Simulation summary

rev-vdW-DF2 predicts that Ir(C2H4)2 adsorbed on Ir(211) has a shortest bond from adsorbate Ir to surface Ir of 2.62 Å, a nearest surface Ir distance from adsorbate C of 2.10 Å, a nearest surface Ir distance from adsorbate H of 1.91 Å, an internal C-H bond length of the adsorbate of 1.19 Å, a length of the longest Ir-C bond within the adsorbed species of 2.18 Å and a maximum C–C bond distance in the adsorbate of 1.50 Å.